{"formula": "a-SiO2 with 4.1 F/nm²", "case": "reaction F* + aniline → NHPh* + HF, supercell area 1.45 nm², p_gas = 10 Pa", "xc": "transition-state theory on HSE06-D3(BJ)//r2SCAN+rVV10", "remark": "not checked against measurements; one patch of a glass that a learned potential made; the slab has a lower form", "Ea,des of the gaseous product at 250 °C (Arrhenius) [eV]": 0.23, "log10 of the first-order rate constant for desorption of the gaseous product in s⁻¹ at 250 °C": 12.9}
{"formula": "a-Si3N4 slab terminated by NH2 (4.3 nm⁻²) and NH (4.3 nm⁻²)", "case": "reaction C2H3O2* + H2O → AcOH + OH* at a full inhibitor layer of acetic acid (bound by AcOH + NH2* → C2H3O2* + NH3; 4.3 per nm²), supercell area 1.16 nm², p_gas = 10 Pa", "xc": "transition-state theory on rev-vdW-DF2//r2SCAN+rVV10", "remark": "r2SCAN+rVV10 missed its lab check on layers' densities and losses; its edge-sharing tetrahedra may be unusually reactive; one patch of a glass that a learned potential made; the slab has a lower form", "Ea,des of the gaseous product at 250 °C (Arrhenius) [eV]": 0.70, "log10 of the first-order rate constant for desorption of the gaseous product in s⁻¹ at 250 °C": 10.8}
{"formula": "amorphous TiO2 surface bearing 4.1 OH groups per nm²", "case": "reaction C4H12NOSi* + H* → C4H13NOSi at a full inhibitor layer of bis(dimethylamino)dimethylsilane (bound by SiMe2(NMe2)2 + H* → SiC4H12N* + C2H7N; 2.0 per nm²), 1.46 nm² periodic slab model", "xc": "transition-state theory on HSE06-D3(BJ)//r2SCAN+rVV10", "remark": "r2SCAN+rVV10 missed its lab check on layers' densities and losses; one patch of a glass that a learned potential made", "Ea,des of the gaseous product at 250 °C (Arrhenius) [eV]": 1.42, "log10 of the first-order rate constant for desorption of the gaseous product in s⁻¹ at 250 °C": 6.5}
{"formula": "amorphous HfO2 surface bearing 6.7 OH groups per nm²", "case": "reaction C4H10O3P* + H* → BuPO3H2 at a full inhibitor layer of butylphosphonic acid (bound by BuPO3H2 + OH* → PC4H10O3* + H2O; 3.3 per nm²), 1.19 nm² periodic slab model", "xc": "transition-state theory on HSE06-D3(BJ)//r2SCAN+rVV10", "remark": "r2SCAN+rVV10 missed its lab check on layers' densities and losses; one patch of a glass that a learned potential made; other bonds change too; with estimated vibrations", "Ea,des of the gaseous product at 250 °C (Arrhenius) [eV]": 3.15, "log10 of the first-order rate constant for desorption of the gaseous product in s⁻¹ at 250 °C": -9.4}
{"formula": "amorphous Ta2O5 surface bearing 4.7 OH groups per nm²", "case": "reaction O-H* + RuCp2 → O-Ru(C5H5)* + CpH (RuCp2 = bis(cyclopentadienyl)ruthenium), supercell area 1.27 nm², p_gas = 10 Pa", "xc": "transition-state theory on ωB97M-V//r2SCAN+rVV10", "remark": "not checked against measurements; one patch of a glass that a learned potential made; the slab has a lower form", "Ea,des of the gaseous product at 250 °C (Arrhenius) [eV]": 1.18, "log10 of the first-order rate constant for desorption of the gaseous product in s⁻¹ at 250 °C": 6.8}
{"formula": "amorphous Al2O3 with 7.2 OH per nm²", "case": "reaction O-H* + SiHCl3 → O-SiHCl2* + HCl, 1.11 nm² cell, gas at 10 Pa", "xc": "transition-state theory on rev-vdW-DF2//r2SCAN+rVV10", "remark": "not checked against measurements; one patch of a glass that a learned potential made; other bonds change too; the slab has a lower form", "Ea,des of the gaseous product at 250 °C (Arrhenius) [eV]": 0.30, "log10 of the first-order rate constant for desorption of the gaseous product in s⁻¹ at 250 °C": 11.9}